First-principles data

Calculations on a sheet of FeNb2S6 (C2/m) (1 layer) with HSE06 (remark: doubtful: the cells may be in different spin or electronic states, so their differences needn't come from the stated change) yield a work function of 5.80 eV.
With HSE06, we obtain for a neutral H vacancy in CsHSe (R3m) (36-atom cell) a mean outward shift of the defect site's first shell of neighbours of 0.009 Å and a largest shift of a host atom of 0.032 Å.
Calculations on a Sb_Sn center in Nb6FeSn2 (P31m, No. 157) (1-in-6 replacement) with PBEsol yield a density of states within about 0.4 eV of the Fermi level of 0.779 states/eV per atom.
Calculations on the (001) CaZnO2 surface (Pnma, No. 62) (d_slab = 16.0 Å) with rigid-ion Morse (force field) yield a surface energy of 1.70 J/m2.
Calculations on the (11-20) surface of NiCuAl3 (R3m) (8.3 Å film) with r²SCAN+rVV10 yield a surface energy of 1.63 J/m2.
With vdW-DF2, we obtain for a neutral Ti-on-Sc antisite in ScTi2Al4 (I4/mmm) (28-atom cell, from the pure elements) (remark: doubtful: it includes the strain energy of another functional's geometry) a formation energy of 0.52 eV.
Calculations on Y4Ni3Ga (Pmm2, No. 25) with PBEsol yield a density of states within about 0.4 eV of the Fermi level of 0.794 states/eV per atom.
Calculations on the (100) ordered Cd0.8Zn0.2Te surface (I-4, No. 82) (d_slab = 10.1 Å) with PBEsol yield a surface energy of 0.51 J/m2.
With optPBE-vdW, we obtain for a Sc_Zr center in YZr2Zn9 (C2/m, No. 12) (1-in-6 replacement) a density of states within about 0.4 eV of the Fermi level of 0.677 states/eV per atom.
Calculations on the (010) HfPtSi2 surface (Pmn2_1, No. 31) (d_slab = 5.7 Å) with r²SCAN yield a work function of 4.60 eV.
Calculations on the (110) ZrFeRhGa surface (F-43m, No. 216) (d_slab = 8.6 Å) with r²SCAN yield a theoretical band gap of 0.00 eV.
Calculations on a two-dimensional (2D) nanosheet of ordered HfS1.75Se0.25 with HSE06 yield an ionization potential of 6.67 eV.